Simulation summary

crystal & space group & system & theory & remark & result \\
\hline
rhombohedral KDyS$_2$ & R$\bar{3}$m, no. 166 & self-trapped electron & r2SCAN+rVV10 & no self-trapped carrier was found & trapping energy 0.00 eV \\
Ba2Ge & Pnma & self-trapped hole & DFT (r2SCAN) & no self-trapped carrier was found & trapping energy 0.00 eV \\
wurtzite-derived Mg$_2$PN$_3$ & - & self-trapped hole & DFT (r2SCAN) & no self-trapped carrier was found & trapping energy 0.00 eV \\
monoclinic Ag$_2$In$_2$SeS$_3$ & C2, no. 5 & self-trapped hole & r2SCAN+rVV10 & no self-trapped carrier was found & trapping energy 0.00 eV \\
triclinic Sr$_4$Zr$_3$TiO$_{12}$ & P$\bar{1}$, no. 2 & self-trapped electron & DFT (r2SCAN) & - & trapping energy 0.28 eV; level below conduction band 1.00 eV; distortion energy 0.72 eV \\
orthorhombic Ca$_2$Al$_2$Sn$_2$O$_9$ & Pbcn, no. 60 & self-trapped hole & DFT (r2SCAN) & - & trapping energy 0.80 eV; level above valence band 2.01 eV; distortion energy 1.21 eV; hopping barrier 0.39 eV \\
Cu2ZnSnS4 & Pmn21 & self-trapped hole & DFT (r2SCAN) & no self-trapped carrier was found & trapping energy 0.00 eV \\
monoclinic SrAl$_4$O$_7$ & C2/c, no. 15 & self-trapped hole & DFT (r2SCAN) & - & trapping energy 0.90 eV; level above valence band 2.41 eV; distortion energy 1.51 eV \\
Hg3CdS4 & I-42m & self-trapped electron & r2SCAN+rVV10 & no self-trapped carrier was found & trapping energy 0.00 eV \\
monoclinic RbSb$_2$ & C2/m, no. 12 & self-trapped hole & r2SCAN+rVV10 & no self-trapped carrier was found & trapping energy 0.00 eV \\
orthorhombic Cs$_2$CdSn$_3$Se$_8$ & P2$_1$2$_1$2$_1$, no. 19 & self-trapped hole & r2SCAN+rVV10 & - & trapping energy 0.06 eV; level above valence band 0.28 eV; distortion energy 0.22 eV \\
monoclinic RbC$_4$N$_5$ & P2$_1$/c, no. 14 & self-trapped electron & DFT (r2SCAN) & the carrier may be free & trapping energy 0.40 eV; level below conduction band 0.99 eV; distortion energy 0.59 eV; hopping barrier 0.10 eV \\
tetragonal AgCd$_2$InSe$_4$ & I$\bar{4}$2m, no. 121 & self-trapped hole & r2SCAN+rVV10 & no self-trapped carrier was found & trapping energy 0.00 eV \\
monoclinic Rb$_2$NaAl$_6$F$_{21}$ & C2, no. 5 & self-trapped electron & DFT (r2SCAN) & By its imaginary polar vibration the perfect crystal would distort at 0 K, and these numbers are for the undistorted form & trapping energy 0.14 eV; level below conduction band 5.17 eV; distortion energy 5.03 eV \\
trigonal SrBi$_2$O$_6$ & P$\bar{3}$1m, no. 162 & self-trapped electron & DFT (r2SCAN) & no self-trapped carrier was found & trapping energy 0.00 eV \\
monoclinic RbLiMoO$_4$ & Cc, no. 9 & self-trapped hole & DFT (r2SCAN) & - & trapping energy 0.73 eV; level above valence band 1.71 eV; distortion energy 0.98 eV \\
orthorhombic BPS$_4$ & I222, no. 23 & self-trapped electron & r2SCAN+rVV10 & no self-trapped carrier was found & trapping energy 0.00 eV \\
orthorhombic (NH$_4$)$_2$Mg$_3$(SO$_4$)$_3$(OH)$_2$·2H$_2$O & Cmc2$_1$, no. 36 & self-trapped hole & r2SCAN+rVV10 & - & trapping energy 1.13 eV; level above valence band 2.81 eV; distortion energy 1.68 eV \\
cubic ordered Hg$_{0.25}$Cd$_{0.75}$Te & P$\bar{4}$3m, no. 215 & self-trapped electron & r2SCAN+rVV10 & no self-trapped carrier was found & trapping energy 0.00 eV \\
trigonal RbMgAsI$_6$ & P312, no. 149 & self-trapped hole & r2SCAN+rVV10 & - & trapping energy 0.43 eV; level above valence band 1.73 eV; distortion energy 1.30 eV \\
La3BeAlS7 & P63 & self-trapped electron & DFT (r2SCAN) & no self-trapped carrier was found & trapping energy 0.00 eV \\
chalcopyrite AgGaSe$_2$ & I$\bar{4}$2d, no. 122 & self-trapped hole & DFT (r2SCAN) & no self-trapped carrier was found & trapping energy 0.00 eV \\
alpha-SrSiO$_3$ & C2/c, no. 15 & self-trapped hole & DFT (r2SCAN) & - & trapping energy 0.90 eV; level above valence band 2.38 eV; distortion energy 1.48 eV; hopping barrier 0.43 eV \\
Ba3(BO3)P & P63/mmc & self-trapped hole & DFT (r2SCAN) & no self-trapped carrier was found & trapping energy 0.00 eV \\
Ca4AsPO & I4mm & self-trapped hole & DFT (r2SCAN) & no self-trapped carrier was found & trapping energy 0.00 eV \\
Ti2O(PO4)2 & P-1 & self-trapped electron & DFT (r2SCAN) & - & trapping energy 0.74 eV; level below conduction band 1.62 eV; distortion energy 0.88 eV; hopping barrier 0.23 eV \\
triclinic CsSnSe$_3$ & P$\bar{1}$, no. 2 & self-trapped electron & r2SCAN+rVV10 & no self-trapped carrier was found & trapping energy 0.00 eV \\
orthorhombic InS & Pnnm, no. 58 & self-trapped electron & DFT (r2SCAN) & no self-trapped carrier was found & trapping energy 0.00 eV \\
double perovskite Ba$_2$YTaO$_6$ & Fm$\bar{3}$m, no. 225 & self-trapped electron & DFT (r2SCAN) & The perfect crystal gains by a distortion that a defect or a carrier set off in another calculation, so it is probably unstable at 0 K, and these numbers are for the undistorted form; no self-trapped carrier was found & trapping energy 0.00 eV \\
CaSn2F6 & P-1 & self-trapped electron & r2SCAN+rVV10 & - & trapping energy 0.63 eV; level below conduction band 1.91 eV; distortion energy 1.28 eV \\
monoclinic Ba$_2$GeAs$_2$ & P2$_1$/c, no. 14 & self-trapped hole & r2SCAN+rVV10 & no self-trapped carrier was found & trapping energy 0.00 eV \\
wurtzite GaP & P63mc & self-trapped electron & DFT (r2SCAN) & no self-trapped carrier was found & trapping energy 0.00 eV \\